Calculated properties

| Formula | Case | Method | Remark | Result |
|---|---|---|---|---|
| clean Cu(111) | reaction [C4H9S]* + HfCp(NMe2)3 → NMe2* + [C4H9S]Hf(C5H5)(NMe2)2* (HfCp(NMe2)3 = (cyclopentadienyl)tris(dimethylamido)hafnium) at a full inhibitor layer of diethyl sulfide (bound by Et2S → C4H9S* + ½ H2; 2.7 per nm²), less one molecule per cell,, 1.48 nm² cell, gas at 10 Pa | transition-state theory on optB88-vdW//r2SCAN+rVV10 | not checked against measurements; an unconfirmed saddle; the product can fall back, so it assumes a further step that takes 1 s; with estimated vibrations | log10 of the net rate per site in s⁻¹, ignoring competing reactions (150 °C) -18.1; log10 of the net rate per site in s⁻¹, ignoring competing reactions (250 °C) -17.6; log10 of the net rate per site in s⁻¹, ignoring competing reactions (350 °C) -17.3 |
| transfer of C6H6 from adsorbed Mo(C6H6) to the Mo(111) surface, leaving a Mo adatom | - | r2SCAN+rVV10//rev-vdW-DF2 | this method puts whole depositions too far uphill | reaction energy (each species adsorbed separately) 0.46 eV |
| gas-phase reaction NbHCl4 → NbCl4 + H | - | r2SCAN-D4//PBE0-D3(BJ) | not checked against measurements | bond dissociation enthalpy at 298 K 196.7 kJ/mol |
| bare TiN(100) | reaction Mo(PhEt)2 → C16H19Mo* + H* (by C-H scission, on the surface's metal atoms; Mo(PhEt)2 = bis(ethylbenzene)molybdenum) at a full inhibitor layer of acetylacetone (enol) (bound by Hacac → C5H7O2* + ½ H2; 3.4 per nm²), less one molecule per cell,, 1.78 nm² cell | r2SCAN+rVV10 | not checked against measurements; a product has no bond to the surface, and might desorb; its electronic state is in doubt | reaction energy (from the separated reactants to the adsorbed products) 0.78 eV |
| ruthenium cluster (n = 6) on a bare AlN(10-10) substrate | unreacted with the surface | HSE06+D3(BJ)//r2SCAN+rVV10 | the same calculation in r2SCAN+rVV10 missed its lab check; a larger cell may hold a lower, longer shape; the program warned about an electronic state; the flat form isn't level | energy of the heaped or upright form less the flat-lying form 0.98 eV |
| clean Ir(111) | surface Ir atom (bonded to 9 Ir, and to Zn of the adsorbate; level with the adsorbate-free surface's top heavy atom; one of 3 alike) beside reacted ZnEt2 (split into C2H5Zn (on Ir) and C2H5 (on Ir)), coverage 0.98 per nm² | PBEsol ΔSCF on r2SCAN+rVV10 geometries | its lab check passed, but had no case like this; other products may be lower | core-level Ir 4f7/2 binding energy (from the Fermi level, calibrated to one measured line) 60.34 eV; core-level Ir 4f7/2 binding-energy shift (relative to the substrate's own line) -0.46 eV |
| amorphous Al2O3 on (-201) β-Ga2O3 | O atom (bonded to 3 Al at 1.74 to 1.93 Å; 2.8 Å from the defect's centre; 3.5 Å into the amorphous Al2O3 from the interface) at an O vacancy (charge 0; 5.4 Å into the amorphous Al2O3 from the interface) in a stack | PBEsol ΔSCF on HSE06 geometries | atoms' shifts narrowly missed their lab check; one small model of the interface; the glass has partly ordered; includes this model's interface dipole | core-level O 1s binding-energy shift (relative to the mean line inside the β-Ga2O3 without the defect) -0.27 eV; initial-state part of the O 1s shift (relative to the mean line inside the β-Ga2O3 without the defect) -1.14 eV; final-state (screening) part of the O 1s shift (relative to the mean line inside the β-Ga2O3 without the defect) 0.87 eV |
| amorphous SiO2 with 4.1 OH per nm² | reaction [CH3O3S]* + Hf(NMe2)4 → NMe2* + [CH3O3S]Hf(NMe2)3 (Hf(NMe2)4 = tetrakis(dimethylamido)hafnium) at a full inhibitor layer of methanesulfonic acid (bound by MeSO3H + OH* → CH3SO3* + H2O; 3.4 per nm²), less one molecule per cell,, 1.45 nm² cell, gas at 10 Pa | transition-state theory on r2SCAN+rVV10 | not checked against measurements; a higher saddle may lie on the way; an unconfirmed saddle; one patch of a glass that a learned potential made; the slab has a lower form; with estimated vibrations | log10 of the prefactor of the reaction from the adsorbed state in s⁻¹ (250 °C) 14.2; log10 of the rate constant of the reaction from the adsorbed state in s⁻¹ (250 °C) 11.8 |